{"compound": "SnSi4Ge3C2", "space_group": "No. 44", "method": "LDA", "remark": "doubtful: it includes the strain energy of another functional's geometry", "ΔH_f [eV per atom]": 0.3}
{"compound": "silver mercury indium sulfide (AgHgInS3)", "space_group": "No. 8", "method": "PET-OMat-S (machine-learned potential)", "ΔH_f [eV per atom]": -0.3}